Calculated properties

Compound, Space group, Method, Incompressibility [GPa]
bismuth osmium selenide BiOsSe, #14, r2SCAN, 131
sodium bismuth vanadium oxide NaBiV2O8, #12, r2SCAN+U, 37